* tantalum trisulphide (TaS<sub>3</sub>) (C2/m), r2SCAN structure, axes b < c < a: LAK + Boltzmann transport with a constant relaxation time (remark: the same calculation in r2SCAN missed its lab check on Hall coefficients for a constant mean free path; without dispersion, so weakly bound layers or chains may lie too far apart; the mean Hall coefficient's sign depends on the scattering that is assumed; may not be converged; so anisotropic that a polycrystal's value can lie far from the mean; numerically unsure, as it hardly conducts in one direction) ordinary Hall coefficient R<sub>0</sub> in the weak-field limit at 295 K, averaged over directions (negative for electron-like carriers) -22.0 ×10⁻¹⁰ m³/C